According to r2SCAN+rVV10 + transition-state theory with a kT/h prefactor, a Si dangling bond (backed by three O) near the interface of nitrided SiO2 on Si(110) (6.1 Å into the amorphous SiO2 from interface 1, total charge 0, reaction: Si• + H2 → Si-H + H) (remark: one path at one site in one model; the same calculation in HSE06 missed its lab check) has a base-10 logarithm of the zero-point-corrected forward rate in s⁻¹ at 125 °C of 8.6 and a base-10 logarithm of the zero-point-corrected forward rate in s⁻¹ at 400 °C of 10.6.
At the HISS + transition-state theory with a kT/h prefactor level, a C DB (C3≡C•, central C on a top-layer Si site) near the SiO2/4H-SiC interface (polar faces, model 4) (0.9 Å into the 4H-SiC from interface 1, the Si face, (0001), of 4H-SiC against SiO2, total charge +1, reaction: C-H + H on an anion → bare C + H2) (remark: one path at one site in one model; the reactants have a lower arrangement; the same calculation in HSE06 missed its lab check) shows a base-10 logarithm of the zero-point-corrected forward rate in s⁻¹ at 125 °C of -12.1 and a base-10 logarithm of the zero-point-corrected forward rate in s⁻¹ at 400 °C of -1.7.